crystal; symmetry; system; theory; remark; defect formation energy [eV]
hexagonal Mo3 Se8 W1; P6̄m2; neutral O interstitial, 36-atom supercell, referenced to the pure elements; r2SCAN+D3(BJ); doubtful: the cells may differ in a second way, such as a distortion that only some of them made, so their differences needn't come from the stated change; 0.28
monoclinic wolframite scandium niobate; -; neutral Sc self-interstitial, 24-atom supercell, referenced to the pure elements; PET-OMat-S (machine-learned potential); -; -0.38
trigonal Ge1 Si1; P3m1; neutral Si self-interstitial, 36-atom supercell, Si-rich conditions; DFT-LDA; doubtful: it includes the strain energy of another functional's geometry; 2.64
monoclinic Al2 Ga3 P5; Cm; neutral Ga self-interstitial, 30-atom supercell, referenced to the pure elements; PBEsol+D3(BJ); doubtful: it includes the strain energy of another functional's geometry; 2.93
monoclinic O8 Ti3 Zr1; Pm; neutral Zr self-interstitial, 24-atom supercell, referenced to the pure elements; DFT (PBE); -; 0.98
Ta2Nb4C3; Cm; neutral Ta vacancy (site 2 of 2), 27-atom cell, from the pure elements; DFT-LDA; -; 5.19
orthorhombic Al1 Mg14 Zn1; Amm2; neutral missing Mg atom (site 5 of 7), 32-atom supercell, referenced to the pure elements; MACE-MPA-0 (machine-learned potential); -; 0.81
Al2 Cu1 S4; -; neutral missing S atom (next to 3 Cu) in a sheet, 28-atom supercell, referenced to the pure elements; PET-OMat-S (machine-learned potential); -; 0.24